DFT results

Q: What does r2SCAN ΔSCF give for the C–vacancy complex (CN–VN) in beta-Si$_3$N$_4$ (space group P6$_3$/m) (charge 0, on the N site with 3 Si at 1.73 Å and the N site with 3 Si at 1.73 to 1.74 Å, atom: N with 3 Si at 1.70 to 1.75 Å, 2.9 Å from the defect) (remark: such values missed their lab check)?
A: The N 1s XPS chemical shift vs. the equivalent site in the defect-free crystal is 0.23 eV, the N 1s core-level shift with respect to the site-averaged pristine bulk value is 0.33 eV, the initial-state component of the nitrogen 1s XPS chemical shift, referenced to the same crystallographic site in the defect-free host is 0.33 eV and the final-state term of the N 1s CLS (referenced to the equivalent site in the defect-free bulk) is -0.10 eV.